tetragonal Al1 Si1 Sr1 in P4/nmm, #129 by rSCAN => density of states within about 0.2 eV of the Fermi energy 0.621 states/eV per atom
orthorhombic Co3 La1 Pd2 in Cmmm, #65 by GGA-PBEsol => density of states within about 0.2 eV of the Fermi energy 1.001 states/eV per atom, spin polarization P close to the Fermi level -64.59 %, largest atomic spin magnetic moment 1.581 μ_B